GeSi2N4 (Pm), ε_biax = +0.75% in the (100) plane
functional: GFN1-xTB (tight binding)
harmonic mean of the directional hole effective masses: 1.936 m_e
strain energy per atom: 1.175 meV per atom
average in-plane normal stress (+ tensile, − compressive): 2.188 GPa

moncheite (platinum ditelluride)
functional: vdW-DF-cx
stiffness matrix element C13: 46.69 GPa
stiffness matrix element C33: 59.06 GPa
stiffness matrix element C44: 37.72 GPa
ν_VRH: 0.288

wurtzite aluminium arsenide (P63mc)
functional: SCAN
bulk modulus: 77 GPa
observed: AlAs (zincblende, F-43m): bulk modulus = 77 GPa

CrSnO3 (R3)
functional: DFT-PBEsol
remark: not the ground state
atomic volume: 11 Å³/atom

scandium orthoniobate (P-4m2), cell parameters taken from YNbO4
functional: DFT (r2SCAN)
remark: doubtful
electron effective mass m*: 0.69 m_e

Ir2NiSi6 (I4/mmm)
functional: DFT-PBEsol
atomic volume: 15 Å³/atom

MnFeIn4O8 (F-43m)
functional: MACE-MPA-0 (machine-learned potential)
remark: not the ground state
atomic volume: 14 Å³/atom

ordered WS0.5Se1.5 (P3m1)
functional: DFT (LDA)
remark: doubtful: it includes the strain energy of another functional's geometry
E_f: -0.7 eV/atom

V2IrNiSi2 (R3m)
functional: PET-OMat-S (machine-learned potential)
atomic volume: 15 Å³/atom

Cd4Hg2SeTe5 (P3m1), ε_biax = +2.4% in the (0001) plane
functional: DFT-PBEsol
strain energy per atom: 8.090 meV per atom
average in-plane normal stress (+ tensile, − compressive): 1.657 GPa

rock-salt silver(I) chloride (Fm-3m)
functional: DFT (LDA)
mean electronic dielectric constant ε∞: 5.869
polarization-averaged long-wavelength refractive index: 2.423
ne − no: 0.000
observed: electronic permittivity = 3.92 (298 K), refractive index = 1.98 (approximate, over main infrared transmission range)

ordered MgSe0.75Te0.25 (Cm)
functional: SevenNet-0 (machine-learned potential)
wavenumber of the lowest-lying optical phonon at the Brillouin zone centre (negative if imaginary): 49.67 cm-1

MgCdZnO3 (P3m1)
functional: SevenNet-0 (machine-learned potential)
E_f: -1.7 eV/atom

EuAg4Cd8 (I4/mmm)
functional: PBE+U
largest single-site spin moment (m_max): 6.760 μ_B

Ga3PAs2 (Cm)
functional: DFT-PBE
calculated smallest valence-to-conduction band gap at the same k-point: 0.574 eV

IrCoCu2Al4 (Cmm2), uniaxial strain ∥ [010]: +2.25%
functional: DFT-PBEsol
remark: doubtful
near-Fermi-level density of states (DOS, window half-width ≈ 0.2 eV): 0.090 states/eV per atom